MgCuTe2 (space group Amm2), on the lattice of MgAgTe2 by PBEsol -> theoretical band gap Eg 0.0 eV
Ag2Ga2SSe3 (space group R3m) by r2SCAN+D3(BJ) -> V/N 22 Å³ per atom